{"compound": "amorphous multicomponent oxide with In, Ga and Zn cations in a mole ratio of 1:1:2", "system": "O atom (bonded to 3 In and 1 Ga at 1.85 to 2.37 Å), quenched, defect-free, sample ID 3", "method": "r2SCAN with semicore states", "remark": "such values missed their lab check; a learned potential made the glass", "quadrupole coupling C_Q of ¹⁷O [MHz]": -3.27}
{"compound": "3.5 O atoms per nm² between two MnP-type NiSi(010) crystals", "system": "layers listed bottom to top, close-packed directions aligned", "method": "RPBE", "remark": "the same calculation in r2SCAN missed its lab check; an idealized interface; the parted faces rebuild; a lower structure may exist", "work of separation (at the weakest cut) [J/m²]": 2.09}
{"compound": "B2 MgAu", "method": "r²SCAN", "remark": "not checked against measurements", "electron-phonon coupling constant λ": 0.393, "transport electron-phonon coupling constant λ_tr": 0.430, "logarithmic average phonon energy ω_log [meV]": 8.11}
{"compound": "ZrO₂ (amorphous)", "system": "reaction Zr-O + NH3 → Zr-NH2 + H-O of one molecule with one Zr-O bond, for one 2.05 Å Zr–O linkage taken as typical, its attacked Zr starting with 7 bonds to O and its outgoing O with 3 to Zr at 98° and 140° to the linkage, once the molecule has reacted", "method": "r2SCAN+rVV10", "remark": "a learned potential made the glass; other bonds change too; the attacked bond doesn't fully break", "Bader charge of the attacked Zr [e]": 2.66, "Bader charge of the leaving O [e]": -1.36, "Bader charge of the molecule's N [e]": -1.45, "Bader charge of the transferred H [e]": 0.62}